formula, symmetry, functional, remark, result
monoclinic MgNb₂O₆, C2/m, N12, "doubtful: the cells may differ in a second way, such as a distortion that only some of them made, so their differences needn't come from the stated change", average high-frequency dielectric constant 4.283
MgCd2ZnSe4, R3m, GGA-PBEsol, doubtful, average high-frequency dielectric constant 6.978; orientationally averaged refractive index in the long-wavelength limit 2.642
trigonal BaCu₂Te₂, P3̄m1, GGA-PBEsol, doubtful, average high-frequency dielectric constant 12.68; orientationally averaged refractive index in the long-wavelength limit 3.561
NaLa2TaS4O2, P1, GGA-PBEsol, -, average high-frequency dielectric constant 6.719; orientationally averaged refractive index in the long-wavelength limit 2.592